[PBE] D03 triiron aluminide, neutral Al monovacancy, 32-atom cell, Al-rich growth conditions: formation energy = 2.49 eV
[PBEsol] Si2TiZr(010) surface (Pmc2_1), 5.1 Å slab: mean distance to the nearest neighbour = 2.505 Å, distance between the film's outermost nuclei = 4.201 Å, shortest distance between two atoms = 2.388 Å
[PBEsol] Ni2Pd3PtSi3(010) surface (Amm2), 15.8 Å slab: work function = 4.78 eV
[LAK] Pb6S5Se(10-10) surface (P-3m1), 3.7 Å slab: electron affinity = 3.45 eV
[PBE] Si4Ge3C (P-43m): calculated band gap = 0.00 eV
[HSE06@PBE] STe2Zn3(010) surface (Cm), 12.6 Å slab: ionization potential = 5.76 eV
[PBEsol] SbScTe3, two-dimensional structure: lattice constant a = 4.167 Å, lattice constant b = 7.220 Å, mean distance to the nearest neighbour = 2.910 Å, height between the outermost atoms = 7.050 Å, mean distance from Sc to its 6 nearest neighbours = 2.924 Å
[PET-MAD-S 1.6 (machine-learned potential)] GaIn3N4 (P-43m), substitutional Zn impurity at the In site, site fraction 1/12: substitution energy = 1.04 eV
[PET-OMat-S+D3(BJ) (machine-learned potential)] MoS5SeW2 (Cm), two-dimensional structure, 1 monolayer: cleavage energy = 0.51 J/m²
[HSEsol] diamond cubic elemental silicon(111) surface, H-capped slab of thickness 12.6 Å: calculated smallest direct gap = 2.378 eV [measured: bulk Si (diamond structure, Fd-3m): smallest direct gap 3.35 eV (at Gamma point)]
[CHGNet 0.3.0 (machine-learned potential)] Cl4Cs3Rb (Pm-3m): energy of mixing from CsCl and RbCl in the Fm-3m structure = 5.798 meV/atom
[HSE06] Bi3SbTe6 (Pm), sheet, 1 layer: ionization potential = 5.59 eV
[PET-MAD-S 1.6 (machine-learned potential)] Ge2BiSbTe5 (Cm), (010) surface, 9.1 Å film: surface energy = 0.22 J/m²
[PBE+D3(BJ)] Se4TaW (P-6m2), substitutional Sc impurity at the Ta site, site fraction 1/4: density of states within about 0.4 eV of the Fermi level = 0.301 states/eV per atom
[PBEsol] hafnium(IV) silicate(001) surface (P2_1/c), 10.0 Å slab: electron affinity = 2.56 eV
[PBE+D3(BJ)] CuScAsCl (R3m), sheet, 3 layers: cleavage energy = 0.43 J/m²
[PBE+D3(BJ)] MoNbS8W2 (P3m1), neutral Nb-on-W antisite (site 2 of 2), 36 atoms/cell: mean outward shift of the defect site's first shell of neighbours = 0.032 Å, largest shift of a host atom = 0.036 Å
[PBE] Mo4TaTi (Amm2), neutral Mo-on-Ta antisite, 36 atoms/cell: mean outward shift of the defect site's first shell of neighbours = -0.015 Å, largest shift of a host atom = 0.033 Å
[LDA] scheelite-type AgIO4(001) surface, 8.8 Å slab: work function = 7.29 eV
[PBEsol] In3NPSb (P3m1), neutral N monovacancy, supercell size: 24 atoms, reference: pure elements: formation energy = -1.21 eV
[PET-OMat-S (machine-learned potential)] AlIn3Ga2As6 (P1): longitudinal speed of sound in a polycrystal = 4.312 km/s, transverse speed of sound in a polycrystal = 2.434 km/s, elastic Debye temperature = 270.3 K
[PBEsol] Ca2Co2O5 (Pbam), substitutional Pb impurity at the Co site, site fraction 1/8: density of states within about 0.4 eV of the Fermi level = 0.551 states/eV per atom, spin polarisation near the Fermi level = -60.52 %, net spin moment of the cell = 14.52 μB, largest spin moment on one atom = 1.595 μB
[LDA] TiTaRu2 (P4/mmm), Nb substituting for Ti, 1 in 8: density of states within about 0.4 eV of the Fermi level = 1.052 states/eV per atom
[rev-vdW-DF2] Hf5N6Zr (P-6m2), neutral Hf monovacancy (site 3 of 3), 48 atoms/cell: density of states within about 0.4 eV of the Fermi level = 0.245 states/eV per atom
[r2SCAN] FeSi-type AlPt: lattice constant a = 4.878 Å [measured: a = 4.864 Å (FeSi type (B20))]
[PET-OMat-S (machine-learned potential)] Al4CoNi3 (Im-3m): elastic Debye temperature = 493.1 K
[PBE] Sc2O3 (P-3m1), (0001) surface, 11.1 Å film: calculated band gap = 3.91 eV [measured: bulk Sc2O3 (bixbyite, Ia-3): band gap 6.3 eV]
[PBEsol] InGaNAs (P3m1), (11-20) surface, 7.5 Å film: ionization potential = 5.09 eV
[PBE0@PBE] CdO4Pb3 (P4mm), two-dimensional structure, layer count 2 (remark: doubtful): ionization potential = 5.33 eV
[vdW-DF-cx] GeSi (Cm), substitutional As impurity at the Ge site (site 5 of 5), site fraction 1/15 (remark: doubtful: it includes the strain energy of another functional's geometry): substitution energy = 0.61 eV
[PBEsol] GeO4Sn (Pmmm): bulk modulus = 204 GPa
[PBEsol] Pd3PtGeSi3 (Pm): volume = 14.9 Å³ per atom